Computed values

When interstitial fluorine impurity at the Σ5 (310)[001] symmetric tilt grain boundary of CsCl-type NiAl (lowest-energy interstitial site, one solute atom per 0.78 nm²) is calculated with r2SCAN (remark: not checked against measurements), the energy change on segregation from an interstitial site in bulk NiAl (negative if energetically favourable) is -2.26 eV. When interstitial N at the NiAl(110)/Si-terminated 3C-SiC(111) interface (Γ = 1/1.16 atoms/nm², 10:14 interface supercell, twisted by 10.9°, SiC lattice strained 1.4% and -0.6%) is calculated with PBEsol (remark: not checked against measurements; an idealized interface, with no sites tried inside the SiC), the energy of the solute at its most stable segregation site minus that at an interstitial site in bulk NiAl is -2.53 eV.